{"formula": "amorphous InGaZnO4 of low density (5.53 g/cm³)", "case": "O atom (of a hydroxyl; neighbours Zn at 2.05 Å (which has 5 O), In at 2.22 Å (6 O), In at 2.25 Å (6 O); H at 0.967 Å; 0.97 Å from the defect) at interstitial H (charge +1; as a hydroxyl; nearest metals Zn at 2.6 Å, In at 2.7 Å, In at 2.8 Å, Ga at 3.2 Å and Ga at 3.2 Å), 1 eV broadening, energy scale calibrated to ZnO's measured peak", "xc": "LAK with a full core hole on r2SCAN geometries", "remark": "such values missed their lab check; a learned potential made the glass; includes a lasting rearrangement of the glass", "onset of the O K-edge absorption (where the cross-section reaches 0.25 Mb) [eV]": 533.36, "centroid of the O K-edge absorption (over 528 to 548 eV) [eV]": 539.37, "peak energy of the O K-edge absorption (1st of 4 peaks) [eV]": 534.9, "peak energy of the O K-edge absorption (2nd of 4 peaks) [eV]": 536.4, "peak energy of the O K-edge absorption (3rd of 4 peaks) [eV]": 538.9, "peak energy of the O K-edge absorption (4th of 4 peaks) [eV]": 546.7}